At the r2SCAN+U level, Ra2La2Mn4O11 [Cmmm] shows an occupation n_5d per La atom of 1.2, a DOS-weighted average of E − E_VBM over occupied La 5d states of -3.51 eV, an occupation n_4f per La atom of 0.2, a DOS-weighted average of E − E_VBM over occupied La 4f states of -2.44 eV, an occupation n_3d per Mn atom of 4.9 and a DOS-weighted average of E − E_VBM over occupied Mn 3d states of -3.88 eV.

At the r2SCAN level, RbZn(HSeO₃)₂Cl [P2/c] shows an occupation n_4p per Se atom of 2.1, a DOS-weighted average of E − E_VBM over occupied Se 4p states of -4.61 eV, an occupation n_3p per Cl atom of 5.7, a DOS-weighted average of E − E_VBM over occupied Cl 3p states of -0.97 eV, an occupation n_2p per O atom of 4.9 and a DOS-weighted average of E − E_VBM over occupied O 2p states of -2.80 eV.